First-principles data

r2SCAN+rVV10 run on Ru3 cluster on H-terminated Si(111) (one H per top Si atom), lowest energy found, reactions with the surface allowed (remark: an atom lies within the surface; the lowest form lies wholly beneath the top layer; it reacts with the surface, and a lower structure may well be missing) finished: shortest distance to a surface Si atom = 2.32 Å, net Hirshfeld spin moment on the cluster = 0.5 μB